With binary-encounter-Bethe (BEB) theory on G0W0 levels//ωB97X-D3(BJ), we obtain for gaseous SrF2 (name: strontium difluoride) (remark: not checked against measurements) a 100 eV total electron ionisation (EI) cross-section of 6.05 Å², a 200 eV total electron ionisation (EI) cross-section of 5.20 Å², a 500 eV total electron ionisation (EI) cross-section of 3.29 Å² and a 1000 eV total electron ionisation (EI) cross-section of 2.05 Å².
With binary-encounter-Bethe (BEB) theory on G0W0 levels//ωB97X-D3(BJ), we obtain for gaseous MgCl(OSiMe3) (name: chloro(trimethylsiloxo)magnesium) (remark: not checked against measurements) a 100 eV total electron ionisation (EI) cross-section of 19.9 Å², a 200 eV total electron ionisation (EI) cross-section of 15.4 Å², a 500 eV total electron ionisation (EI) cross-section of 8.87 Å² and a 1000 eV total electron ionisation (EI) cross-section of 5.33 Å².
With binary-encounter-Bethe (BEB) theory on G0W0 levels//ωB97X-D3(BJ), we obtain for gaseous GeS (name: germanium monosulfide) (remark: not checked against measurements) a 100 eV total electron ionisation (EI) cross-section of 7.08 Å², a 200 eV total electron ionisation (EI) cross-section of 5.08 Å², a 500 eV total electron ionisation (EI) cross-section of 2.76 Å² and a 1000 eV total electron ionisation (EI) cross-section of 1.62 Å².
Calculations on gaseous SnH3(CF3) (name: trihydrido(trifluoromethyl)tin) with binary-encounter-Bethe (BEB) theory on G0W0 levels//ωB97X-D3(BJ) (remark: not checked against measurements) yield a 100 eV total electron ionisation (EI) cross-section of 9.63 Å², a 200 eV total electron ionisation (EI) cross-section of 8.16 Å², a 500 eV total electron ionisation (EI) cross-section of 5.09 Å² and a 1000 eV total electron ionisation (EI) cross-section of 3.17 Å².
With binary-encounter-Bethe (BEB) theory on Hartree-Fock orbitals with an ωB97M-V threshold, we obtain for gaseous MoO2Cl2(thf) (name: dichlorodioxo(tetrahydrofuran)molybdenum) (remark: not checked against measurements) a 100 eV total electron ionisation (EI) cross-section of 22.1 Å², a 200 eV total electron ionisation (EI) cross-section of 18.3 Å², a 500 eV total electron ionisation (EI) cross-section of 11.0 Å² and a 1000 eV total electron ionisation (EI) cross-section of 6.77 Å².
Calculations on gaseous NbCl4(OiPr) (name: tetrachloro(isopropoxo)niobium) with binary-encounter-Bethe (BEB) theory on G0W0 levels//ωB97X-D3(BJ) (remark: not checked against measurements) yield a 100 eV total electron ionisation (EI) cross-section of 27.3 Å², a 200 eV total electron ionisation (EI) cross-section of 21.5 Å², a 500 eV total electron ionisation (EI) cross-section of 12.5 Å² and a 1000 eV total electron ionisation (EI) cross-section of 7.54 Å².
With binary-encounter-Bethe (BEB) theory on G0W0 levels//ωB97X-D3(BJ), we obtain for gaseous SnOF2 (name: difluorooxotin) (remark: not checked against measurements) a 100 eV total electron ionisation (EI) cross-section of 7.32 Å², a 200 eV total electron ionisation (EI) cross-section of 6.36 Å², a 500 eV total electron ionisation (EI) cross-section of 4.03 Å² and a 1000 eV total electron ionisation (EI) cross-section of 2.52 Å².
Calculations on gaseous Y(OH)3 (name: trihydroxoyttrium) with binary-encounter-Bethe (BEB) theory on G0W0 levels//ωB97X-D3(BJ) (remark: not checked against measurements) yield a 100 eV total electron ionisation (EI) cross-section of 11.1 Å², a 200 eV total electron ionisation (EI) cross-section of 9.28 Å², a 500 eV total electron ionisation (EI) cross-section of 5.69 Å² and a 1000 eV total electron ionisation (EI) cross-section of 3.51 Å².
With binary-encounter-Bethe (BEB) theory on G0W0 levels//ωB97X-D3(BJ), we obtain for gaseous In(CH2SiMe3)Cl2 (name: dichloro(trimethylsilylmethyl)indium) (remark: not checked against measurements) a 100 eV total electron ionisation (EI) cross-section of 25.5 Å², a 200 eV total electron ionisation (EI) cross-section of 20.0 Å², a 500 eV total electron ionisation (EI) cross-section of 11.7 Å² and a 1000 eV total electron ionisation (EI) cross-section of 7.09 Å².
Calculations on gaseous GeCl4(NH3) (name: amminetetrachlorogermanium) with binary-encounter-Bethe (BEB) theory on G0W0 levels//ωB97X-D3(BJ) (remark: not checked against measurements) yield a 100 eV total electron ionisation (EI) cross-section of 19.2 Å², a 200 eV total electron ionisation (EI) cross-section of 14.7 Å², a 500 eV total electron ionisation (EI) cross-section of 8.41 Å² and a 1000 eV total electron ionisation (EI) cross-section of 5.03 Å².
Calculations on gaseous Ge(O)H2 (name: dihydridooxogermanium) with binary-encounter-Bethe (BEB) theory on G0W0 levels//ωB97X-D3(BJ) (remark: not checked against measurements) yield a 100 eV total electron ionisation (EI) cross-section of 5.83 Å², a 200 eV total electron ionisation (EI) cross-section of 4.61 Å², a 500 eV total electron ionisation (EI) cross-section of 2.70 Å² and a 1000 eV total electron ionisation (EI) cross-section of 1.63 Å².
Calculations on gaseous BiBr3 (name: bismuth tribromide) with binary-encounter-Bethe (BEB) theory on G0W0 levels//ωB97X-D3(BJ) (remark: not checked against measurements) yield a 100 eV total electron ionisation (EI) cross-section of 16.2 Å², a 200 eV total electron ionisation (EI) cross-section of 11.9 Å², a 500 eV total electron ionisation (EI) cross-section of 6.53 Å² and a 1000 eV total electron ionisation (EI) cross-section of 3.85 Å².
With binary-encounter-Bethe (BEB) theory on G0W0 levels//ωB97X-D3(BJ), we obtain for gaseous HfCl3(OH) (name: trichloro(hydroxo)hafnium) (remark: not checked against measurements) a 100 eV total electron ionisation (EI) cross-section of 15.4 Å², a 200 eV total electron ionisation (EI) cross-section of 12.2 Å², a 500 eV total electron ionisation (EI) cross-section of 7.10 Å² and a 1000 eV total electron ionisation (EI) cross-section of 4.29 Å².
With binary-encounter-Bethe (BEB) theory on G0W0 levels//ωB97X-D3(BJ), we obtain for gaseous C2H4 (name: ethylene) (remark: not checked against measurements) a 100 eV total electron ionisation (EI) cross-section of 5.33 Å², a 200 eV total electron ionisation (EI) cross-section of 4.19 Å², a 500 eV total electron ionisation (EI) cross-section of 2.43 Å² and a 1000 eV total electron ionisation (EI) cross-section of 1.47 Å².
With binary-encounter-Bethe (BEB) theory on G0W0 levels//ωB97X-D3(BJ), we obtain for gaseous ZnCl2(NMe3) (name: dichloro(trimethylamine)zinc) (remark: not checked against measurements) a 100 eV total electron ionisation (EI) cross-section of 19.7 Å², a 200 eV total electron ionisation (EI) cross-section of 16.1 Å², a 500 eV total electron ionisation (EI) cross-section of 9.90 Å² and a 1000 eV total electron ionisation (EI) cross-section of 6.16 Å².